Computed values

a shorted capacitor of wurtzite Al0.67Sc0.33N (0001) between Pt(111) electrodes (8 cation planes thick, ordered alloy with zigzag chains of the rarer cation, fcc Pt strained to fit the film, abrupt single-domain model, polarized from bottom to top, with one N vacancy in the outermost layer at the bottom interface, one per 55 Å², neutral cell, planes counted from the interface that the polarization points away from) was studied in r²SCAN+rVV10 (remark: not checked against measurements), where its cation–anion polar displacement along the film normal in cation plane 1 equals 0.36 Å, its cation–anion polar displacement along the film normal in cation plane 2 equals 0.51 Å, its cation–anion polar displacement along the film normal in cation plane 3 equals 0.52 Å, its cation–anion polar displacement along the film normal in cation plane 4 equals 0.52 Å, its cation–anion polar displacement along the film normal in cation plane 5 equals 0.52 Å and its cation–anion polar displacement along the film normal in cation plane 6 equals 0.51 Å.